With r2SCAN, we obtain for Zn substituting for In (site 1 of 3) in CoIn6 (P4/mmm) (1 in 24) a DOS near E_F (about ±0.4 eV) of 0.550 states/eV per atom.

With r2SCAN, we obtain for a neutral S vacancy (next to 4 Pb and 2 Sn) in Pb3CdSn2S6 (P-1) (36-atom cell, from the pure elements) (remark: doubtful: it includes the strain energy of another functional's geometry) an E_f of 1.96 eV.

Calculations on a V_Ag (q = 0) center (next to 6 Ag, 6 Ca and 2 Sr) in Ag6 Ca5 Sr1 (P2/m, no. 10) (24-atom cell) with HSE06 yield a DOS near E_F (about ±0.4 eV) of 0.592 states/eV per atom.

Calculations on a Ni_Ga center in cubic GaSb (1 in 16) with HSE06 yield a theoretical energy gap between occupied and unoccupied states of 0.000 eV and a largest atomic spin magnetic moment of 0.878 Bohr magnetons.

Calculations on Au1 Ni3 Sn3 (Cm, no. 8) with r²SCAN+rVV10 yield a DOS near E_F (about ±0.2 eV) of 0.441 states/eV per atom.

Calculations on the (101̄1) facet of Mo1 Pd4 (R3̄m, no. 166) (4.7 Å film) with HSE06 yield a work function of 4.77 eV.

Calculations on As2 Au3 Cs1 Rb2 (R3̄m, no. 166) with OFR2 yield a cell volume per atom of 29.9 Å³ per atom.

With rev-vdW-DF2, we obtain for the (100) facet of Al1 Hf1 Rh1 (Pnma, no. 62) (12.6 Å film) a work function of 3.44 eV.